Computed values

Cr2Pd3Pt5 [Pm], no spin / LDA (remark: doubtful: it includes the strain energy of another functional's geometry) / E − E(FM start): -243.7 meV per Cr atom